Calculated properties

Crystal & Symmetry & System & Theory & Centre-to-centre vertical distance between the film's highest and lowest atoms other than hydrogen [angstrom] & Closest contact distance among atoms other than hydrogen [angstrom] \\
\hline
diamond-cubic Ge & Fd-3m & (001) surface, 8.5 Å film, hydrogen-capped & PBEsol & 7.007 & 2.441 \\
(010)-oriented GeSi surface & No. 44 & H-terminated 12.9 Å slab & PBEsol & 10.46 & 2.339 \\
(0001)-oriented lonsdaleite-type Sn surface & - & H-terminated 11.3 Å slab & PBEsol & 8.405 & 2.807 \\
(111)-oriented c-Si surface & - & H-terminated 6.3 Å slab & PBEsol & 3.862 & 2.344 \\
(10-10)-oriented 4H-CSi surface & - & H-terminated 10.7 Å slab & PBEsol & 9.740 & 1.874 \\
(0001)-oriented SiSn surface & No. 187 & H-terminated 7.0 Å slab & PBE & 4.108 & 2.381 \\